First-principles data

crystal, symmetry, theory, Re(ε) at 633 nm, ε2 at 633 nm
AuTe2I, Pmma, r2SCAN+rVV10, -0.52, 18
intermetallic CaLa2In3, "P-3m1, trigonal", DFT-r2SCAN, -4.6, 26
CuPS, Pnma, DFT-r2SCAN, 12, 4.5
TiCo3H, Pm-3m, DFT-r2SCAN, 17, 54
intermetallic Ca2Au4ZnSn3, "P-4m2, tetragonal", DFT-r2SCAN, -3.6, 16
intermetallic WBe22, "Fd-3m, cubic", DFT-r2SCAN, 3.4, 31
intermetallic Y2MgCu2, "C2/c, monoclinic", DFT-r2SCAN, -13, 12
intermetallic YbPdCu4, "F-43m, cubic", DFT-r2SCAN, -6.7, 14
intermetallic Fe4Co, "C2/m, monoclinic", DFT-r2SCAN, -3.9, 19
intermetallic Sc5Rh3, "Cmmm, orthorhombic", DFT-r2SCAN, -1.8, 16
calcium lanthanum germanide (CaLaGe2), "Amm2, orthorhombic", DFT-r2SCAN, 10, 13
Mg2Ni6BC, "Fm-3m, cubic", DFT-r2SCAN, -2.5, 14